compound	space group	case	functional	formation energy [eV]
HfFe₅	#216	neutral Hf_{Fe} defect (16-fold site), 24-atom host supercell, Fe-rich regime	r2SCAN	0.25
Al4CN2O	I-42m	neutral C-on-N antisite, 40-atom cell, from the pure elements	r2SCAN+D3(BJ)	4.56